Computed values

Q: What does PBEsol give for ordered Ge0.25Si0.75 [P-4m2] (strained +4.5% in shear between [100] and [001])?
A: The energy relative to the unstrained cell is 9.297 meV/atom and the shear stress is 3.143 GPa.

Task: estimate the r2SCAN+D3(BJ) result for YSc2Ga2N5 [R-3m].
Answer: electron effective mass 0.43 electron masses

Task: estimate the HSE06 result for Bi2Ti4O11 [C2/m] (-0.5% uniaxial strain along [010]).
Answer: lowest optical phonon at the zone centre (negative if imaginary) -58.16 cm⁻¹

Q: What does PBEsol give for Mo3Nb3Pt2 [R32]?
A: The shear modulus (Hill average) is 97.88 GPa, the Young's modulus (Hill average) is 259.8 GPa, the elastic constant C11 is 379.2 GPa, the elastic constant C12 is 181.5 GPa, the elastic constant C13 is 198.1 GPa and the elastic constant C33 is 342.8 GPa.

Task: estimate the mBEEF result for Cs4AuI2Cl [P2/m] (remark: doubtful).
Answer: electron effective mass 0.74 electron masses

Task: estimate the HSE06 result for NaCrTiS4 [Cm] (under 2.5 GPa pressure).
Answer: largest spin moment on one atom 2.896 μB

Q: What does WC give for WC-type RuB (biaxial ε_∥ = +1%, (10-10) plane)?
A: The calculated band gap is 0.00 eV.

Task: estimate the HSE06 result for PbCd2SeTe2 [Cm] (+1.5% uniaxial strain along [010], other dimensions held).
Answer: calculated band gap 1.75 eV